{"compound": "Mn3Co4Ge", "space_group": "I4/mmm", "method": "r2SCAN", "rms Fermi velocity [10⁵ m/s]": 2.28, "Drude plasma frequency for E ∥ a [eV]": 2.74, "intraband plasma frequency for b-axis polarisation [eV]": 2.74, "plasma frequency along the c axis [eV]": 2.95}